At the r2SCAN+U level, CuCrO$_4$ (P$\bar{1}$) shows a net moment of 0.00 μB/atom. According to r2SCAN meta-GGA, Pb3GeO8 (Immm) has a net moment of 0.00 μB/atom. According to HSE06+D3, Na$_2$PtS$_2$ (Cmc2$_1$) has a net moment of 0.00 μB/atom. According to r2SCAN+U, Mn$_5$Fe$_4$O$_{12}$ (P$\bar{1}$) has a net moment of 0.14 μB/atom.